First-principles data

Within HSE06 (our DFT code, unrelaxed, k points: 2), a-Ti<sub>0.50</sub>(Si,Ge)0.50/Si<sub>0.5</sub>Ge<sub>0.5</sub> contact sample #4 with Si-site P (plane 1, site #1, neighbors 2 × Ti, 1 × Ge, 3 × Si) is found to have an E<sub>seg</sub> relative to the bulk of -0.71 eV and a change in electron Schottky barrier height of -0.088 eV.
sample 5 of the contact of amorphous Ti<sub>0.50</sub>Si<sub>0.50</sub> on silicon with Si replaced by B at plane 3, site 1 (4 Si neighbours) was studied in HSE06 (our DFT code, unrelaxed, spin: True), where its E<sub>seg</sub> relative to the bulk equals -1.33 eV and its change in electron Schottky barrier height equals 0.459 eV.
Ga substituting for Ge in an amorphous Ti<sub>0.62</sub>(Si,Ge)0.38 contact film on Si<sub>0.5</sub>Ge<sub>0.5</sub> (sample 4, site 6, 7 Ti and 2 Si neighbors) was studied in HSE06 (VASP, unrelaxed, k points: 2), where its E<sub>seg</sub> relative to the bulk equals -0.44 eV and its change in electron Schottky barrier height equals 0.000 eV.
Within HSE06 + spin-orbit coupling, the As-on-Ge defect in atomic layer 4 (site 3, next to 2 Ge and 2 Si atoms) of the Si<sub>0.5</sub>Ge<sub>0.5</sub>/amorphous Ti<sub>0.50</sub>(Si,Ge)0.50 junction, sample 22 is found to have an E<sub>seg</sub> relative to the bulk of -0.43 eV and a change in electron Schottky barrier height of -0.647 eV.
Within HSE06 + spin-orbit coupling, the in-film As-on-Si substitution with 4 Ti and 3 Si neighbours at the a-Ti<sub>0.50</sub>Si<sub>0.50</sub>-on-Si contact (site 11, wide sample 5) is found to have an E<sub>seg</sub> relative to the bulk of -0.48 eV and a change in electron Schottky barrier height of 0.016 eV.
the in-film P-on-Si substitution with 7 Ti and 2 Si neighbours at the a-Ti<sub>0.50</sub>Si<sub>0.50</sub>-on-Si contact (site 24, wide sample 6) was studied in r2SCAN (our DFT code, unrelaxed, k points: 3), where its E<sub>seg</sub> relative to the bulk equals -1.02 eV and its change in electron Schottky barrier height equals -0.003 eV.
Within r2SCAN (VASP, relaxed), Al substituting for Ge in plane 2 at the interface of amorphous Ti<sub>0.33</sub>(Si,Ge)0.67 on Si<sub>0.5</sub>Ge<sub>0.5</sub> (site 4, with 1 Ti, 3 Ge and 1 Si neighbors, sample 4) is found to have an E<sub>seg</sub> relative to the bulk of -0.88 eV, a change in electron Schottky barrier height of 0.290 eV and a dopant-induced volume change of -0.529 Å3.
Al for Si in plane 3 (site 4, with 4 Si as neighbours) at a contact of amorphous Ti0.33Si0.67 on Si, sample 2 was studied in r2SCAN (VASP, relaxed), where its E<sub>seg</sub> relative to the bulk equals -0.66 eV, its change in electron Schottky barrier height equals 0.520 eV and its dopant-induced volume change equals -1.05 Å3.